Relaxed structures from a DFT study of Si on B's site next to a vacancy of B in BN (F-43m)

They can include metastable forms, forms that only their symmetry keeps from distorting, and reference structures, such as a clean host or a free molecule. Many lattices were held, and may come from another functional. Learned potentials proposed many of the starting structures, and made any amorphous part.

A supercell with the defect (106 B, 108 N and 1 Si atoms, charge -2), relaxed in r2SCAN:
215
Lattice="0 10.8294 0 -10.8294 0 0 0 0 10.8294" pbc="T T T"
B -9.026 1.826 0.038
B -5.402 1.812 0.013
B -1.814 1.81 -0.001
B -7.219 3.62 0.004
B -3.609 3.613 0.002
B -0.002 3.617 0.006
B -9.025 5.434 0.001
B -1.807 5.414 0.01
B -10.8 7.248 0.04
B -3.612 7.218 0.002
B -5.421 9.02 0.004
B -1.806 9.017 0.007
B -3.61 10.827 0.004
B -0.031 10.795 0.014
B -7.198 10.804 0.083
N -9.928 0.903 0.902
N -6.274 0.932 0.924
N -2.712 0.906 0.907
N -8.12 2.723 0.919
N -4.504 2.717 0.907
N -0.906 2.709 0.905
N -9.93 4.513 0.906
N -6.316 4.515 0.903
N -2.714 4.507 0.905
N -8.128 6.321 0.895
N -4.514 6.315 0.903
N -0.929 6.291 0.911
N -6.317 8.128 0.897
N -2.715 8.116 0.908
N -4.507 9.928 0.908
N -0.932 9.922 0.921
N -10.013 8.044 0.98
N -8.036 10.015 0.976
B -5.406 0.004 1.82
B -10.824 1.797 1.802
B -7.211 1.808 1.82
B -3.607 1.806 1.808
B -9.026 3.62 1.811
B -5.415 3.616 1.806
B -1.805 3.61 1.807
B -7.233 5.433 1.793
B -3.613 5.417 1.805
B -0.005 5.419 1.811
B -5.429 7.231 1.793
B -1.804 7.214 1.811
B -9.064 7.258 1.766
B -10.8 8.984 1.776
B -3.612 9.022 1.806
B -7.253 9.057 1.769
B -8.987 10.795 1.775
B -1.807 10.818 1.808
N -8.115 0.928 2.732
N -4.502 0.909 2.718
N -0.903 0.9 2.708
N -9.928 2.709 2.711
N -6.31 2.717 2.715
N -2.707 2.707 2.711
N -8.123 4.516 2.71
N -4.514 4.514 2.709
N -0.909 4.505 2.714
N -9.935 6.293 2.731
N -6.321 6.321 2.703
N -2.716 6.311 2.714
N -8.128 8.129 2.703
N -4.514 8.121 2.709
N -0.929 8.113 2.733
N -9.922 9.922 2.705
N -6.292 9.934 2.732
N -2.714 9.926 2.715
B -7.214 0.004 3.606
B -9.016 1.807 3.61
B -5.411 1.808 3.612
B -1.802 1.802 3.607
B -7.22 3.616 3.608
B -3.609 3.611 3.61
B 0 3.609 3.609
B -9.033 5.417 3.607
B -5.419 5.42 3.604
B -1.807 5.413 3.611
B -7.233 7.231 3.591
B -3.613 7.219 3.608
B -0.005 7.214 3.605
B -9.025 9.023 3.59
B -5.414 9.031 3.608
B -1.807 9.014 3.61
B -10.818 10.816 3.595
B -3.607 10.828 3.611
N -9.926 0.903 4.513
N -6.31 0.909 4.518
N -2.707 0.903 4.512
N -8.12 2.714 4.517
N -4.51 2.71 4.515
N -0.904 2.706 4.513
N -9.929 4.507 4.517
N -6.316 4.514 4.511
N -2.709 4.509 4.515
N -8.123 6.314 4.508
N -4.514 6.315 4.51
N -0.909 6.31 4.519
N -9.93 8.118 4.512
N -6.316 8.121 4.509
N -2.714 8.119 4.517
N -8.12 9.928 4.513
N -4.505 9.928 4.516
N -0.904 9.925 4.511
B -5.407 -0.001 5.408
B -7.216 1.808 5.411
B -3.608 1.805 5.413
B 0 1.804 5.407
B -9.023 3.615 5.409
B -5.413 3.612 5.413
B -1.804 3.61 5.414
B -7.22 5.416 5.408
B -3.61 5.415 5.413
B 0 5.415 5.415
B -9.026 7.213 5.404
B -5.415 7.218 5.408
B -1.805 7.217 5.414
B -7.219 9.021 5.404
B -3.609 9.022 5.411
B -0.002 9.018 5.407
B -9.023 10.826 5.407
B -1.808 10.826 5.406
N -8.119 0.903 6.314
N -4.511 0.904 6.316
N -0.914 0.905 6.305
N -9.927 2.718 6.307
N -6.314 2.707 6.317
N -2.708 2.708 6.316
N -8.12 4.507 6.31
N -4.51 4.509 6.314
N -0.904 4.511 6.318
N -9.928 6.313 6.315
N -6.31 6.309 6.307
N -2.707 6.313 6.317
N -8.12 8.105 6.302
N -4.504 8.118 6.307
N -0.906 8.119 6.315
N -9.929 9.924 6.312
N -6.301 9.925 6.303
N -2.714 9.926 6.309
B -9.027 1.827 7.198
B -5.411 1.805 7.219
B -1.811 1.807 7.218
B -7.216 3.613 7.216
B -3.608 3.611 7.219
B 0 3.617 7.22
B -9.016 5.414 7.218
B -5.411 5.412 7.216
B -1.802 5.417 7.222
B -10.824 7.222 7.227
B -7.211 7.204 7.216
B -3.607 7.216 7.218
B -9.026 8.986 7.198
B -5.402 9.011 7.213
B -1.814 9.025 7.214
B -7.193 10.819 7.196
B -3.612 10.828 7.218
B -0.031 10.825 7.198
N -6.314 0.901 8.123
N -2.715 0.907 8.117
N -9.97 0.958 8.066
N -8.119 2.71 8.121
N -4.511 2.708 8.12
N -0.914 2.719 8.119
N -9.926 4.511 8.121
N -6.31 4.506 8.115
N -2.707 4.512 8.121
N -8.115 6.292 8.096
N -4.502 6.306 8.115
N -0.903 6.316 8.124
N -9.928 8.123 8.121
N -6.274 8.1 8.093
N -2.712 8.118 8.118
N -8.054 9.855 8.055
N -4.509 9.926 8.119
N -0.936 9.927 8.098
B -1.814 0.002 9.022
B -7.193 1.828 9.034
B -3.612 1.806 9.026
B -0.031 1.826 9.029
B -9.024 3.617 9.028
B -5.407 3.616 9.025
B -1.808 3.618 9.027
B -10.818 5.429 9.037
B -7.214 5.418 9.02
B -3.607 5.413 9.026
B -5.406 7.204 9.02
B -1.807 7.216 9.035
B -7.198 8.941 9.049
B -3.61 9.021 9.026
B -5.416 10.818 9.036
B -8.987 7.249 9.058
B -0.031 9.01 9.058
Si -9.036 10.749 9.105
N -8.036 8.048 9.839
N -4.509 0.906 9.928
N -0.936 0.926 9.927
N -9.929 2.712 9.929
N -6.301 2.722 9.928
N -2.714 2.715 9.927
N -8.12 4.511 9.925
N -4.505 4.508 9.926
N -0.904 4.513 9.929
N -9.922 6.319 9.931
N -6.292 6.293 9.919
N -2.714 6.309 9.927
N -4.507 8.116 9.925
N -0.932 8.103 9.931
N -10.118 9.91 9.943
N -6.304 9.922 9.932
N -2.714 9.928 9.926
N -8.054 0.969 9.998
B -5.414 5.416 10.823
B -7.253 7.255 10.796
